First-principles data

Within r2SCAN+rVV10, CsNaPbCl$_{6}$ in P312, #149 is found to have a distance between the nearest lead and chlorine atoms of 2.55 angstrom, a distance between the nearest sodium and chlorine atoms of 2.76 angstrom and a distance between the nearest cesium and chlorine atoms of 3.43 angstrom. Within r2SCAN, Ti4TaNi5Sn5 in R3m is found to have a distance between the nearest titanium and nickel atoms of 2.52 angstrom, a distance between the nearest nickel and tin atoms of 2.54 angstrom and a distance between the nearest tantalum and nickel atoms of 2.54 angstrom. Within r2SCAN+U, Na$_{2}$Ni$_{3}$O$_{6}$ in P$\bar{1}$, #2 is found to have a distance between the nearest nickel and oxygen atoms of 1.86 angstrom and a distance between the nearest sodium and oxygen atoms of 2.33 angstrom. Within r2SCAN, LaMg$_{8}$Ag$_{4}$ in I4/mmm, #139 is found to have a shortest Ag–Ag bond length of 2.81 angstrom, a distance between the nearest magnesium and silver atoms of 2.86 angstrom and a distance between the nearest lanthanum and magnesium atoms of 3.42 angstrom. Within r2SCAN, Pr$_{5}$Ni$_{19}$ in R$\bar{3}$m, #166 is found to have a shortest Ni–Ni bond length of 2.42 angstrom and a distance between the nearest praseodymium and nickel atoms of 2.86 angstrom. Within r2SCAN, HfTi$_{5}$C$_{3}$ in C2/m, #12 is found to have a distance between the nearest titanium and carbon atoms of 2.10 angstrom and a distance between the nearest hafnium and carbon atoms of 2.19 angstrom. Within r2SCAN, FeCu$_{2}$Al$_{3}$ in P4/mmm, #123 is found to have a distance between the nearest iron and aluminum atoms of 2.45 angstrom and a distance between the nearest copper and aluminum atoms of 2.56 angstrom. La$_{2}$Ni$_{3}$AgGa$_{4}$ in P$\bar{4}$m2, #115 was studied in r2SCAN, where its distance between the nearest nickel and gallium atoms equals 2.39 angstrom, its distance between the nearest silver and gallium atoms equals 2.54 angstrom and its distance between the nearest lanthanum and gallium atoms equals 3.23 angstrom. Ta$_{4}$AlSi in I422, #97 was studied in r2SCAN, where its distance between the nearest aluminum and silicon atoms equals 2.54 angstrom and its distance between the nearest tantalum and aluminum atoms equals 2.67 angstrom. Cu$_{2}$CdSn$_{3}$S$_{8}$ in R$\bar{3}$m, #166 was studied in r2SCAN, where its distance between the nearest copper and sulfur atoms equals 2.21 angstrom, its distance between the nearest tin and sulfur atoms equals 2.58 angstrom and its distance between the nearest cadmium and sulfur atoms equals 2.70 angstrom. Within r2SCAN+rVV10, Cr3RhTe8 in R-3m is found to have a distance between the nearest rhodium and tellurium atoms of 2.67 angstrom and a distance between the nearest chromium and tellurium atoms of 2.69 angstrom. Within r2SCAN, CrCo2InC in P4/mmm is found to have a distance between the nearest cobalt and carbon atoms of 1.95 angstrom, a distance between the nearest chromium and carbon atoms of 1.95 angstrom and a distance between the nearest chromium and indium atoms of 2.75 angstrom. Y$_{3}$Zn in Cmcm, #63 was studied in r2SCAN, where its distance between the nearest yttrium and zinc atoms equals 3.01 angstrom. Mo$_{2}$PdPt$_{3}$ in Pmm2, #25 was studied in r2SCAN, where its distance between the nearest palladium and platinum atoms equals 2.70 angstrom, its shortest Pt–Pt bond length equals 2.73 angstrom, its distance between the nearest molybdenum and platinum atoms equals 2.75 angstrom and its shortest Mo–Mo bond length equals 2.76 angstrom. Within r2SCAN+rVV10, KGeBrF$_{2}$ in P2$_{1}$/m, #11 is found to have a distance between the nearest germanium and fluorine atoms of 1.83 angstrom, a distance between the nearest germanium and bromine atoms of 2.59 angstrom and a distance between the nearest potassium and fluorine atoms of 2.66 angstrom. NiPdGa in Cm, #8 was studied in r2SCAN, where its distance between the nearest nickel and gallium atoms equals 2.48 angstrom, its distance between the nearest palladium and gallium atoms equals 2.48 angstrom and its shortest Ni–Ni bond length equals 2.50 angstrom. Y$_{6}$CoI$_{10}$ in P$\bar{1}$, #2 was studied in r2SCAN+rVV10, where its distance between the nearest yttrium and cobalt atoms equals 2.54 angstrom and its distance between the nearest yttrium and iodine atoms equals 3.00 angstrom. CaPd$_{2}$Ge in Pnma, #62 was studied in r2SCAN, where its distance between the nearest palladium and germanium atoms equals 2.52 angstrom and its distance between the nearest calcium and palladium atoms equals 2.98 angstrom. AlH$_{2}$P$_{3}$O$_{10}$·2H$_{2}$O in P2/c, #13 was studied in r2SCAN+rVV10, where its distance between the nearest hydrogen and oxygen atoms equals 0.97 angstrom, its distance between the nearest phosphorus and oxygen atoms equals 1.49 angstrom and its distance between the nearest aluminum and oxygen atoms equals 1.86 angstrom. Within r2SCAN, WMoCo2P4 in P-6m2 is found to have a distance between the nearest cobalt and phosphorus atoms of 2.25 angstrom, a distance between the nearest molybdenum and phosphorus atoms of 2.47 angstrom and a distance between the nearest tungsten and phosphorus atoms of 2.47 angstrom. Sc2V4Al3C3 in C2/c was studied in r2SCAN, where its distance between the nearest vanadium and carbon atoms equals 1.99 angstrom, its distance between the nearest scandium and carbon atoms equals 2.31 angstrom and its shortest Al–Al bond length equals 2.64 angstrom. MnRh4Ga5 in P4/mmm was studied in r2SCAN, where its distance between the nearest rhodium and gallium atoms equals 2.58 angstrom and its distance between the nearest manganese and gallium atoms equals 2.65 angstrom. Within r2SCAN+rVV10, FeRuS$_{2}$ in P$\bar{4}$m2, #115 is found to have a distance between the nearest iron and sulfur atoms of 2.27 angstrom and a distance between the nearest ruthenium and sulfur atoms of 2.27 angstrom. PtInTeO$_{6}$ in P4$_{2}$nm, #102 was studied in r2SCAN, where its distance between the nearest tellurium and oxygen atoms equals 2.01 angstrom, its distance between the nearest platinum and oxygen atoms equals 2.02 angstrom and its distance between the nearest indium and oxygen atoms equals 2.13 angstrom.